{"compound": "B3 Re7", "space_group": "P6₃mc, #186", "system": "r2SCAN structure", "method": "r²SCAN + Boltzmann transport with a constant mean free path", "remark": "this method missed its lab check; a component's sign depends on the scattering that is assumed; the bands' parts of the mean Hall coefficient nearly cancel, so unequal scattering could change even its sign", "ordinary weak-field Hall coefficient at 295 K (negative if electron-like) (field along a) [×10⁻¹⁰ m³/C]": 0.106, "ordinary weak-field Hall coefficient at 295 K (negative if electron-like) (field along c) [×10⁻¹⁰ m³/C]": -2.02, "ordinary weak-field Hall coefficient at 295 K (negative if electron-like) (averaged over directions) [×10⁻¹⁰ m³/C]": -0.603}
{"compound": "CaCu5-type LaCu₅", "space_group": "P6/mmm, #191", "system": "r2SCAN structure", "method": "PBEsol + Boltzmann transport with a constant relaxation time", "remark": "the same calculation in r2SCAN missed its lab check on Hall coefficients for a constant mean free path; a component's sign depends on the scattering that is assumed; so anisotropic that a polycrystal's value can lie far from the mean", "ordinary weak-field Hall coefficient at 295 K (negative if electron-like) (field along a) [×10⁻¹⁰ m³/C]": 0.583, "ordinary weak-field Hall coefficient at 295 K (negative if electron-like) (field along c) [×10⁻¹⁰ m³/C]": -9.79, "ordinary weak-field Hall coefficient at 295 K (negative if electron-like) (averaged over directions) [×10⁻¹⁰ m³/C]": -2.87}
{"compound": "SrMg2Pd", "space_group": "Cmcm", "system": "r2SCAN structure, axes a < c < b", "method": "LAK + Boltzmann transport with a constant mean free path", "remark": "the same calculation in r2SCAN missed its lab check; a component's sign depends on the scattering that is assumed; so anisotropic that a polycrystal's value can lie far from the mean", "ordinary weak-field Hall coefficient at 295 K (negative if electron-like) (field along a) [×10⁻¹⁰ m³/C]": -0.739, "ordinary weak-field Hall coefficient at 295 K (negative if electron-like) (field along b) [×10⁻¹⁰ m³/C]": -3.18, "ordinary weak-field Hall coefficient at 295 K (negative if electron-like) (field along c) [×10⁻¹⁰ m³/C]": 0.232, "ordinary weak-field Hall coefficient at 295 K (negative if electron-like) (averaged over directions) [×10⁻¹⁰ m³/C]": -1.23}
{"compound": "Al2 Ni1 Y1", "space_group": "Cmcm, #63", "system": "r2SCAN structure, axes a < c < b", "method": "LAK + Boltzmann transport with a constant relaxation time", "remark": "the same calculation in r2SCAN missed its lab check on Hall coefficients for a constant mean free path; a component's sign depends on the scattering that is assumed; so anisotropic that a polycrystal's value can lie far from the mean", "ordinary weak-field Hall coefficient at 295 K (negative if electron-like) (field along a) [×10⁻¹⁰ m³/C]": 0.658, "ordinary weak-field Hall coefficient at 295 K (negative if electron-like) (field along b) [×10⁻¹⁰ m³/C]": 2.85, "ordinary weak-field Hall coefficient at 295 K (negative if electron-like) (field along c) [×10⁻¹⁰ m³/C]": 3.34, "ordinary weak-field Hall coefficient at 295 K (negative if electron-like) (averaged over directions) [×10⁻¹⁰ m³/C]": 2.28}
{"compound": "Li2 Pd1", "space_group": "P6/mmm, #191", "system": "r2SCAN structure", "method": "PBEsol + Boltzmann transport with a constant mean free path", "remark": "the same calculation in r2SCAN missed its lab check; the lattice has imaginary phonons at 295 K in one or more functionals; so anisotropic that a polycrystal's value can lie far from the mean", "ordinary weak-field Hall coefficient at 295 K (negative if electron-like) (field along a) [×10⁻¹⁰ m³/C]": -1.69, "ordinary weak-field Hall coefficient at 295 K (negative if electron-like) (field along c) [×10⁻¹⁰ m³/C]": -3.39, "ordinary weak-field Hall coefficient at 295 K (negative if electron-like) (averaged over directions) [×10⁻¹⁰ m³/C]": -2.26}
{"compound": "Ca2Rh5B4", "space_group": "Fmmm", "system": "r2SCAN structure, axes a < b < c", "method": "r²SCAN + Boltzmann transport with a constant mean free path", "remark": "this method missed its lab check", "ordinary weak-field Hall coefficient at 295 K (negative if electron-like) (field along a) [×10⁻¹⁰ m³/C]": 1.78, "ordinary weak-field Hall coefficient at 295 K (negative if electron-like) (field along b) [×10⁻¹⁰ m³/C]": 6.50, "ordinary weak-field Hall coefficient at 295 K (negative if electron-like) (field along c) [×10⁻¹⁰ m³/C]": 6.49, "ordinary weak-field Hall coefficient at 295 K (negative if electron-like) (averaged over directions) [×10⁻¹⁰ m³/C]": 4.92}
{"compound": "Au2 In2 Sr1", "space_group": "Pnma, #62", "system": "r2SCAN structure, axes b < a < c", "method": "PBEsol + Boltzmann transport with a constant mean free path", "remark": "the same calculation in r2SCAN missed its lab check", "ordinary weak-field Hall coefficient at 295 K (negative if electron-like) (field along a) [×10⁻¹⁰ m³/C]": 0.214, "ordinary weak-field Hall coefficient at 295 K (negative if electron-like) (field along b) [×10⁻¹⁰ m³/C]": 2.91, "ordinary weak-field Hall coefficient at 295 K (negative if electron-like) (field along c) [×10⁻¹⁰ m³/C]": 1.25, "ordinary weak-field Hall coefficient at 295 K (negative if electron-like) (averaged over directions) [×10⁻¹⁰ m³/C]": 1.46}
{"compound": "Li2BaMg2Ge2", "space_group": "R-3m", "system": "r2SCAN structure", "method": "HSE06 + Boltzmann transport with a constant mean free path", "remark": "the same calculation in r2SCAN missed its lab check; its Fermi surface is small, so slight doping could change this greatly", "ordinary weak-field Hall coefficient at 295 K (negative if electron-like) (field along a) [×10⁻¹⁰ m³/C]": -465, "ordinary weak-field Hall coefficient at 295 K (negative if electron-like) (field along c) [×10⁻¹⁰ m³/C]": 480, "ordinary weak-field Hall coefficient at 295 K (negative if electron-like) (averaged over directions) [×10⁻¹⁰ m³/C]": -150}
{"compound": "Li2La2Si3", "space_group": "Cmcm", "system": "r2SCAN structure, axes a < c < b", "method": "r²SCAN + Boltzmann transport with a constant mean free path", "remark": "this method missed its lab check; the mean Hall coefficient's sign depends on the scattering that is assumed; the bands' parts of the mean Hall coefficient nearly cancel, so unequal scattering could change even its sign; so anisotropic that a polycrystal's value can lie far from the mean", "ordinary weak-field Hall coefficient at 295 K (negative if electron-like) (field along a) [×10⁻¹⁰ m³/C]": -42.0, "ordinary weak-field Hall coefficient at 295 K (negative if electron-like) (field along b) [×10⁻¹⁰ m³/C]": 7.85, "ordinary weak-field Hall coefficient at 295 K (negative if electron-like) (field along c) [×10⁻¹⁰ m³/C]": 9.22, "ordinary weak-field Hall coefficient at 295 K (negative if electron-like) (averaged over directions) [×10⁻¹⁰ m³/C]": -8.32}
{"compound": "B2 Ni1 W2", "space_group": "Immm, #71", "system": "r2SCAN structure, axes a < b < c", "method": "r²SCAN + Boltzmann transport with a constant relaxation time", "remark": "this method missed its lab check on Hall coefficients for a constant mean free path", "ordinary weak-field Hall coefficient at 295 K (negative if electron-like) (field along a) [×10⁻¹⁰ m³/C]": 9.40, "ordinary weak-field Hall coefficient at 295 K (negative if electron-like) (field along b) [×10⁻¹⁰ m³/C]": -4.73, "ordinary weak-field Hall coefficient at 295 K (negative if electron-like) (field along c) [×10⁻¹⁰ m³/C]": 5.17, "ordinary weak-field Hall coefficient at 295 K (negative if electron-like) (averaged over directions) [×10⁻¹⁰ m³/C]": 3.28}
{"compound": "HfRh", "space_group": "Pm-3m", "system": "r2SCAN structure", "method": "r²SCAN + Boltzmann transport with a constant mean free path", "remark": "this method missed its lab check; the lattice has imaginary phonons at 295 K in one or more functionals", "ordinary weak-field Hall coefficient at 295 K (negative if electron-like) [×10⁻¹⁰ m³/C]": -0.818}
{"compound": "B3 Nb2", "space_group": "Cmcm, #63", "system": "r2SCAN structure, axes c < a < b", "method": "r²SCAN + SOC + Boltzmann transport with a constant mean free path", "remark": "the same calculation in r2SCAN missed its lab check", "ordinary weak-field Hall coefficient at 295 K (negative if electron-like) (field along a) [×10⁻¹⁰ m³/C]": -0.529, "ordinary weak-field Hall coefficient at 295 K (negative if electron-like) (field along b) [×10⁻¹⁰ m³/C]": -0.094, "ordinary weak-field Hall coefficient at 295 K (negative if electron-like) (field along c) [×10⁻¹⁰ m³/C]": -0.725, "ordinary weak-field Hall coefficient at 295 K (negative if electron-like) (averaged over directions) [×10⁻¹⁰ m³/C]": -0.449}
{"compound": "Ba1 Tl4", "space_group": "C2/m, #12", "system": "r2SCAN structure, axes b < c < a", "method": "r²SCAN + Boltzmann transport with a constant mean free path", "remark": "this method missed its lab check; the bands' parts of the mean Hall coefficient nearly cancel, so unequal scattering could change even its sign", "ordinary weak-field Hall coefficient at 295 K (negative if electron-like) (averaged over directions) [×10⁻¹⁰ m³/C]": 5.13}
{"compound": "Ba2 Mg17", "space_group": "R3̄m, #166", "system": "r2SCAN structure", "method": "r²SCAN + Boltzmann transport with a constant mean free path", "remark": "this method missed its lab check; the bands' parts of the mean Hall coefficient nearly cancel, so unequal scattering could change even its sign", "ordinary weak-field Hall coefficient at 295 K (negative if electron-like) (field along a) [×10⁻¹⁰ m³/C]": 4.44, "ordinary weak-field Hall coefficient at 295 K (negative if electron-like) (field along c) [×10⁻¹⁰ m³/C]": 4.74, "ordinary weak-field Hall coefficient at 295 K (negative if electron-like) (averaged over directions) [×10⁻¹⁰ m³/C]": 4.54}
{"compound": "Cs1 Hg1", "space_group": "P1̄, #2", "system": "r2SCAN structure, axes a < b < c", "method": "HSE06 + Boltzmann transport with a constant relaxation time", "remark": "the same calculation in r2SCAN missed its lab check on Hall coefficients for a constant mean free path; the mean Hall coefficient's sign depends on the scattering that is assumed", "ordinary weak-field Hall coefficient at 295 K (negative if electron-like) (averaged over directions) [×10⁻¹⁰ m³/C]": -3.13}
{"compound": "Cs5 Hg19", "space_group": "I4/m, #87", "system": "r2SCAN structure", "method": "LAK + Boltzmann transport with a constant relaxation time", "remark": "the same calculation in r2SCAN missed its lab check on Hall coefficients for a constant mean free path", "ordinary weak-field Hall coefficient at 295 K (negative if electron-like) (field along a) [×10⁻¹⁰ m³/C]": -24.9, "ordinary weak-field Hall coefficient at 295 K (negative if electron-like) (field along c) [×10⁻¹⁰ m³/C]": -18.6, "ordinary weak-field Hall coefficient at 295 K (negative if electron-like) (averaged over directions) [×10⁻¹⁰ m³/C]": -22.8}
{"compound": "Al1 Mg1 Si1", "space_group": "Pnma, #62", "system": "r2SCAN structure, axes b < a < c", "method": "LAK + Boltzmann transport with a constant mean free path", "remark": "the same calculation in r2SCAN missed its lab check; a component's sign depends on the scattering that is assumed; so anisotropic that a polycrystal's value can lie far from the mean", "ordinary weak-field Hall coefficient at 295 K (negative if electron-like) (field along a) [×10⁻¹⁰ m³/C]": -0.220, "ordinary weak-field Hall coefficient at 295 K (negative if electron-like) (field along b) [×10⁻¹⁰ m³/C]": -1.51, "ordinary weak-field Hall coefficient at 295 K (negative if electron-like) (field along c) [×10⁻¹⁰ m³/C]": -0.965, "ordinary weak-field Hall coefficient at 295 K (negative if electron-like) (averaged over directions) [×10⁻¹⁰ m³/C]": -0.899}
{"compound": "CaBe2Ge2", "space_group": "P4/nmm", "system": "r2SCAN structure", "method": "LAK + Boltzmann transport with a constant mean free path", "remark": "the same calculation in r2SCAN missed its lab check; so anisotropic that a polycrystal's value can lie far from the mean", "ordinary weak-field Hall coefficient at 295 K (negative if electron-like) (field along a) [×10⁻¹⁰ m³/C]": 6.03, "ordinary weak-field Hall coefficient at 295 K (negative if electron-like) (field along c) [×10⁻¹⁰ m³/C]": 2.10, "ordinary weak-field Hall coefficient at 295 K (negative if electron-like) (averaged over directions) [×10⁻¹⁰ m³/C]": 4.72}
{"compound": "Cu1 In1 Pt2", "space_group": "P4/mmm, #123", "system": "r2SCAN structure", "method": "PBEsol + Boltzmann transport with a constant relaxation time", "remark": "the same calculation in r2SCAN missed its lab check on Hall coefficients for a constant mean free path", "ordinary weak-field Hall coefficient at 295 K (negative if electron-like) (field along a) [×10⁻¹⁰ m³/C]": 2.45, "ordinary weak-field Hall coefficient at 295 K (negative if electron-like) (field along c) [×10⁻¹⁰ m³/C]": 7.64, "ordinary weak-field Hall coefficient at 295 K (negative if electron-like) (averaged over directions) [×10⁻¹⁰ m³/C]": 4.18}
{"compound": "P1 V2", "space_group": "Pnma, #62", "system": "r2SCAN structure, axes b < a < c", "method": "PBEsol + Boltzmann transport with a constant relaxation time", "remark": "the same calculation in r2SCAN missed its lab check on Hall coefficients for a constant mean free path", "ordinary weak-field Hall coefficient at 295 K (negative if electron-like) (field along a) [×10⁻¹⁰ m³/C]": -1.98, "ordinary weak-field Hall coefficient at 295 K (negative if electron-like) (field along b) [×10⁻¹⁰ m³/C]": -2.66, "ordinary weak-field Hall coefficient at 295 K (negative if electron-like) (field along c) [×10⁻¹⁰ m³/C]": -1.47, "ordinary weak-field Hall coefficient at 295 K (negative if electron-like) (averaged over directions) [×10⁻¹⁰ m³/C]": -2.04}
{"compound": "Lu1 Si1", "space_group": "Cmcm, #63", "system": "r2SCAN structure, axes c < a < b", "method": "LAK + Boltzmann transport with a constant relaxation time", "remark": "the same calculation in r2SCAN missed its lab check on Hall coefficients for a constant mean free path; so anisotropic that a polycrystal's value can lie far from the mean", "ordinary weak-field Hall coefficient at 295 K (negative if electron-like) (field along a) [×10⁻¹⁰ m³/C]": 0.609, "ordinary weak-field Hall coefficient at 295 K (negative if electron-like) (field along b) [×10⁻¹⁰ m³/C]": 3.81, "ordinary weak-field Hall coefficient at 295 K (negative if electron-like) (field along c) [×10⁻¹⁰ m³/C]": 6.28, "ordinary weak-field Hall coefficient at 295 K (negative if electron-like) (averaged over directions) [×10⁻¹⁰ m³/C]": 3.56}
{"compound": "CsCl-type ZrOs", "system": "r2SCAN structure", "method": "r²SCAN + SOC + Boltzmann transport with a constant relaxation time", "remark": "the same calculation in r2SCAN missed its lab check on Hall coefficients for a constant mean free path", "ordinary weak-field Hall coefficient at 295 K (negative if electron-like) [×10⁻¹⁰ m³/C]": 5.04}
{"compound": "C15 ZrMo₂", "space_group": "Fd3̄m, #227", "system": "r2SCAN structure", "method": "r²SCAN + SOC + Boltzmann transport with a constant relaxation time", "remark": "the same calculation in r2SCAN missed its lab check on Hall coefficients for a constant mean free path", "ordinary weak-field Hall coefficient at 295 K (negative if electron-like) [×10⁻¹⁰ m³/C]": 1.14}
{"compound": "Al1 Ge1 Sc1", "space_group": "Cmcm, #63", "system": "r2SCAN structure, axes a < c < b", "method": "r²SCAN + SOC + Boltzmann transport with a constant relaxation time", "remark": "the same calculation in r2SCAN missed its lab check on Hall coefficients for a constant mean free path; a component's sign depends on the scattering that is assumed", "ordinary weak-field Hall coefficient at 295 K (negative if electron-like) (field along a) [×10⁻¹⁰ m³/C]": -0.515, "ordinary weak-field Hall coefficient at 295 K (negative if electron-like) (field along b) [×10⁻¹⁰ m³/C]": -3.12, "ordinary weak-field Hall coefficient at 295 K (negative if electron-like) (field along c) [×10⁻¹⁰ m³/C]": 5.87, "ordinary weak-field Hall coefficient at 295 K (negative if electron-like) (averaged over directions) [×10⁻¹⁰ m³/C]": 0.745}